Calculations on Li4HF3 in Pm-3m (+2.25% shear strain between [110] and [001]) with DFT-LDA yield a strain-induced change in total energy of 0.783 meV per atom and a shear stress of 1.413 GPa.
With DFT-LDA, we obtain for ordered Ga0.5Al0.5P0.5Sb0.5 in Pmc21 (remark: doubtful: it includes the strain energy of another functional's geometry) an E_f of -0.26 eV atom⁻¹.